* InScY$_2$N$_4$ (I4/mmm, no. 139): DFT-PBE elastic constant C$_{13}$ 98.49 GPa, elastic constant C$_{33}$ 280.8 GPa, elastic constant C$_{44}$ 122.2 GPa
* MoTaC$_2$ (P4/mmm, no. 123): AM05 elastic constant C$_{13}$ 144.8 GPa, elastic constant C$_{33}$ 743.1 GPa, elastic constant C$_{44}$ 161.4 GPa, ν (Hill average) 0.253, polycrystalline longitudinal sound velocity 7.312 km/s, polycrystalline shear wave velocity 4.203 km/s
* Ti$_3$Sc$_4$O$_{12}$ (R$\bar{3}$, no. 148): DFT-PBE elastic constant C$_{13}$ 118.4 GPa, elastic constant C$_{33}$ 205.9 GPa, elastic constant C$_{44}$ 115.9 GPa
* CsGeClI2 (P4/mmm): rev-vdW-DF2 elastic constant C$_{13}$ 11.12 GPa, elastic constant C$_{33}$ 50.97 GPa, elastic constant C$_{44}$ 11.39 GPa, ν (Hill average) 0.259, polycrystalline longitudinal sound velocity 3.065 km/s, polycrystalline shear wave velocity 1.747 km/s
* Ga$_2$BP$_3$ (P3m1, no. 156): DFT (r2SCAN) elastic constant C$_{13}$ 51.27 GPa, elastic constant C$_{33}$ 250.3 GPa, elastic constant C$_{44}$ 61.87 GPa, ν (Hill average) 0.236, empirically predicted hardness H$_V$ 10.10 GPa, polycrystalline longitudinal sound velocity 7.118 km/s
* CaZnO2 (P-6m2): DFT-PBE elastic constant C$_{13}$ 64.56 GPa, elastic constant C$_{33}$ 185.4 GPa, elastic constant C$_{44}$ 60.64 GPa, ν (Hill average) 0.348
* ReSSe (R3m, no. 160): PBE+D3(BJ) elastic constant C$_{13}$ 37.99 GPa, elastic constant C$_{33}$ 62.84 GPa, elastic constant C$_{44}$ 10.52 GPa, ν (Hill average) 0.290
* tetragonal lanthanum dicarbide: PBE+D3(BJ) elastic constant C$_{13}$ 24.29 GPa, elastic constant C$_{33}$ 385.1 GPa, elastic constant C$_{44}$ 8.89 GPa